DFT results

BaPbTe2 (R-3m) by PET-MAD-S 1.6 (machine-learned potential) -> single-crystal elastic constant C44 30.98 GPa, Voigt-Reuss-Hill Poisson ratio ν$_{VRH}$ 0.260, longitudinal wave speed c$_L$ in a polycrystal 3.097 km s⁻¹, polycrystalline shear wave velocity 1.764 km s⁻¹, Θ$_D$ (elastic) 172.2 K
In$_2$Zn$_3$PdZr$_2$ (P$\bar{4}$m2, tetragonal) by DFT (PBEsol) -> single-crystal elastic constant C33 131.8 GPa, single-crystal elastic constant C44 36.78 GPa, Voigt-Reuss-Hill Poisson ratio ν$_{VRH}$ 0.395, longitudinal wave speed c$_L$ in a polycrystal 4.160 km s⁻¹, polycrystalline shear wave velocity 1.730 km s⁻¹, Θ$_D$ (elastic) 224.4 K
Zn2SiGePAs3 (P1) by DFT (PBEsol) -> bulk modulus 75 GPa
AuPt$_2$Hf (P4/mmm, tetragonal) by MACE-MPA-0 (machine-learned potential) -> Hill shear modulus 72.08 GPa, aggregate Young's modulus Y (VRH) 194.9 GPa, single-crystal elastic constant C11 294.5 GPa, single-crystal elastic constant C12 180.8 GPa, single-crystal elastic constant C13 177.5 GPa, single-crystal elastic constant C33 316.9 GPa